{"compound": "a free-standing (001) film of 10 cation layers cut from rutile (P42/mnm) TiO2", "system": "at +2% biaxial strain, bare", "method": "one-shot HSE06 on r²SCAN+rVV10 orbitals and geometries", "remark": "this method missed its lab check; the k-mesh can miss a band edge", "bulk-referenced ionization potential on the side with the higher vacuum level [eV]": 6.60, "bulk-based ionization potential (IP) of the surface with lower E_vac [eV]": 6.56}
{"compound": "free-standing (101) slab of polar orthorhombic (Pca21) ZrO2 with 7 cation layers", "system": "polar axis c, bare", "method": "one-shot HSE06 on r²SCAN+rVV10 orbitals and geometries", "remark": "not checked against measurements; it may have no barrier to the lower form; only metastable; the k-mesh can miss a band edge", "ionization energy at the positive polar face [eV]": 5.89, "ionization energy of the negative polar surface [eV]": 7.32, "EA of the positively polarized surface [eV]": 1.89, "EA (negative polar face) [eV]": 3.31, "computed energy gap (counting any surface states) [eV]": 4.01}
{"compound": "free-standing wurtzite (P6_3mc) GaN(11-20) slab with 5 cation layers", "system": "bare", "method": "one-shot HSE06 on r²SCAN+rVV10 orbitals and geometries", "remark": "this method missed its lab check; the k-mesh can miss a band edge", "ionization energy from the bulk VBM averaged over both surfaces [eV]": 6.75}
{"compound": "8-cation-layer α-Ga2O3(01-12) slab (corundum, R-3c) in vacuum", "system": "indexed on a 5.0 × 5.0 × 13.4 Å cell, with 1 HF taken up on each face per 27 Å² cell", "method": "r²SCAN+rVV10", "remark": "the same calculation in HSE06 missed its lab check; sensitive to the arrangement of H; the k-mesh can miss a band edge", "ionization energy from the bulk VBM averaged over both surfaces [eV]": 8.62}
{"compound": "substrate-free HfO2 film 2 cation layers thick, cut parallel to the (110) plane of the tetragonal P42/nmc crystal", "system": "indexed on a 3.6 × 3.6 × 5.2 Å cell, with 2 H2O taken up on each face per 26 Å² cell", "method": "one-shot HSE06 on r²SCAN+rVV10 orbitals and geometries", "remark": "not checked against measurements; sensitive to the arrangement of H; the k-mesh can miss a band edge", "average ionization potential of the two surfaces [eV]": 6.31, "electron affinity χ (two-surface average) [eV]": 0.72, "computed energy gap (counting any surface states) [eV]": 5.59}
{"compound": "a free-standing (110) film of 4 cation layers cut from non-polar orthorhombic (Pbcn) Hf0.5Zr0.5O2", "system": "indexed on a 5.0 × 5.7 × 5.2 Å cell, Hf and Zr in alternate planes, bare", "method": "HSE06 on r²SCAN+rVV10 geometries", "remark": "not checked against measurements; the k-mesh can miss a band edge", "average ionization potential of the two surfaces [eV]": 7.35, "electron affinity χ (two-surface average) [eV]": 1.68, "computed energy gap (counting any surface states) [eV]": 5.67}
{"compound": "substrate-free film of 9 cation planes cut parallel to (110) from a halite-type AlN crystal (Fm-3m)", "system": "bare", "method": "one-shot HSE06 on r²SCAN+rVV10 orbitals and geometries", "remark": "not checked against measurements; the k-mesh can miss a band edge", "average ionization potential of the two surfaces [eV]": 5.38, "electron affinity χ (two-surface average) [eV]": 2.99, "computed energy gap (counting any surface states) [eV]": 2.39}